DFT results

formula, space group, theory, energy of formation [eV per atom]
YSi3, P-6m2, DFT-r2SCAN, -0.3
Ir6Ba3KO19, "R3, #146", DFT-r2SCAN, -1.4
GaFe2MnO6, "P-1, #2", r2SCAN+U, -1.9
Sr2BaAs2, "P-3m1, #164", DFT-r2SCAN, -1.4